Q: What does r2SCAN meta-GGA give for Ga<sub>Si</sub> in Y<sub>2</sub>RuFeSi<sub>2</sub> (space group #115) (1/8 substitution)?
A: The cell parameter a is 4.152 Å, the unit cell dimension c is 6.465 Å, the ⟨d<sub>NN</sub>⟩ (dopant site, 4-fold coordination) is 2.491 Å and the relative variation of the volume per atom is 0.879 %.

Task: estimate the HSE06 hybrid DFT result for In<sub>Al</sub> (2-fold site) in FeAl<sub>5</sub> (space group #140) (1/40 substitution).
Answer: substitutional energy 1.01 eV

Task: estimate the r2SCAN meta-GGA result for neutral Zn<sub>Se</sub> (site 1 of 2) in Cd<sub>5</sub>ZnS<sub>4</sub>Se<sub>2</sub> (space group #156) (36-atom supercell, referenced to the pure elements).
Answer: defect formation energy 3.64 eV

Q: What does HSE06 hybrid DFT give for neutral Pd<sub>Pt</sub> (next to 5 Ge, 2 Pd, 2 Pt and 1 Si) in Pd<sub>3</sub>Pt<sub>5</sub>Si<sub>2</sub>Ge<sub>6</sub> (space group #6) (32-site supercell)?
A: The D(E) averaged from about 0.4 eV below to about 0.4 eV above E<sub>F</sub> is 0.226 states/eV per atom.

Q: What does EV93 give for a neutral Au interstitial in Sr2Pd4AuGa3 (space group P-4m2) (30-atom cell) (remark: doubtful: a label or description may not fit the structure that was computed)?
A: The D(E) averaged from about 0.4 eV below to about 0.4 eV above E<sub>F</sub> is 0.432 states/eV per atom.

Task: estimate the HLE17 result for ZrIrP (space group #157).
Answer: D(E) averaged from about 0.4 eV below to about 0.4 eV above E<sub>F</sub> 0.571 states/eV per atom

Q: What does HSE06 hybrid DFT give for Pb6S2TeSe3 (space group C2)?
A: The E<sub>f</sub> is -0.55 eV per atom.

Q: What does r2SCAN meta-GGA give for MnAl<sub>3</sub> (space group #139) (remark: doubtful: the average over energy may be far from the value at the Fermi level itself, and can even change the other way)?
A: The D(E) averaged from about 0.4 eV below to about 0.4 eV above E<sub>F</sub> is 0.280 states/eV per atom and the spin polarization near E<sub>F</sub> is 31.61 %.

Task: estimate the r2SCAN meta-GGA result for Bi substituting for Si (next to 3 C and 1 Ge) in SnSi3C2Ge2 (space group P3m1) (1 in 12).
Answer: substitutional energy 0.42 eV

Q: What does PET-OMat-S+D3(BJ) (machine-learned potential) give for In<sub>6</sub>AsP<sub>5</sub> (space group #157)?
A: The Hill-averaged shear modulus G<sub>H</sub> is 29.71 GPa, the polycrystalline Young's modulus (Hill) is 76.80 GPa, the largest normal-mode wavenumber at the simulation cell's Brillouin-zone center is 331.5 1/cm, the ΔH<sub>mix</sub> relative to InP (P63mc) and InAs (P63mc) is 2.108 meV/atom, the isotropic Poisson ratio (VRH) is 0.292 and the empirically estimated Vickers hardness is 4.487 GPa.

Q: What does r2SCAN meta-GGA give for LiCo<sub>6</sub>Ge<sub>6</sub> (space group #191)?
A: The D(E) averaged from about 0.4 eV below to about 0.4 eV above E<sub>F</sub> is 0.714 states/eV per atom.

Task: estimate the DFT (PBEsol) result for the ZrMoGe(001) surface (space group #62) (film 16.6 angstroms in thickness).
Answer: workfunction 4.21 eV

Task: estimate the GAM result for the full-Heusler NbNi<sub>2</sub>Sn(110) surface (film 10.8 angstroms in thickness).
Answer: D(E) averaged from about 0.2 eV below to about 0.2 eV above E<sub>F</sub> 0.607 states/eV per atom

Q: What does DFT (PBEsol) give for Lu<sub>Sc</sub> in Sc<sub>2</sub>Mn<sub>3</sub>Fe (space group #194) (1/12 substitution)?
A: The cell parameter a is 4.763 Å, the unit cell dimension c is 8.150 Å, the ⟨d<sub>NN</sub>⟩ (dopant site, 16-fold coordination) is 2.885 Å and the relative variation of the volume per atom is 0.600 %.

Q: What does DFT (PBEsol) give for Nb3VGa2C2 (space group P3m1)?
A: The elastic stiffness coefficient c<sub>33</sub> is 294.9 GPa, the elastic stiffness coefficient c<sub>44</sub> is 142.2 GPa, the isotropic Poisson ratio (VRH) is 0.244, the longitudinal wave speed c<sub>L</sub> in a polycrystal is 6.777 km/s, the polycrystalline transverse sound velocity is 3.942 km/s and the elastic-constant Debye temperature T<sub>D</sub> is 546.0 K.

Q: What does DFT (PBEsol) give for Ta2W3C5 (space group P-6m2)?
A: The bulk modulus is 364 GPa.

Q: What does MEAM (force field) give for TiCo (space group #62) (remark: doubtful: it relaxed to a cell whose proportions differ from the given one's by over 8%)?
A: The volume per atom is 12.8 Å³ per atom.

Task: estimate the mBEEF result for Nb<sub>2</sub>Pd (space group #69).
Answer: D(E) averaged from about 0.2 eV below to about 0.2 eV above E<sub>F</sub> 0.697 states/eV per atom and ⟨v<sub>F</sub>⟩ 5.216 10⁵ m/s

Q: What does HSE06 hybrid DFT give for Ga<sub>2</sub>S<sub>2</sub>Se (space group #109)?
A: The cell parameter a is 6.926 Å and the unit cell dimension c is 10.56 Å.

Task: estimate the DFT (PBEsol) result for KBiO<sub>2</sub> (space group #15).
Answer: E<sub>f</sub> -1.41 eV per atom

Q: What does DFT-LDA give for the Ta<sub>3</sub>Mo<sub>5</sub>(100) surface (space group #107) (film 11.2 angstroms in thickness)?
A: The workfunction is 4.39 eV.

Task: estimate the DFT (PBEsol) result for the (101) surface of V8Cr (space group I4/mmm) (11.1 Å film).
Answer: surface formation energy 2.96 J/m^2

Task: estimate the HSE06 hybrid DFT result for S substituting for I (2-fold site) in KYIn2I6 (space group R3) (1 in 18).
Answer: calculated maximum bandgap in the neighbourhood of the Fermi energy 1.854 eV, calculated gap between the highest occupied and lowest unoccupied levels 0.964 eV, net spin magnetic moment per cell 1 μB and maximum site-projected spin moment 0.240 μB

Task: estimate the r2SCAN meta-GGA result for Ce<sub>Ba</sub> in rocksalt BaO (25% Ce doping) (remark: doubtful: the moment doesn't fit the electron count, so bands are partly filled on this k-mesh).
Answer: net spin magnetic moment per cell 1.645 μB and maximum site-projected spin moment 0.994 μB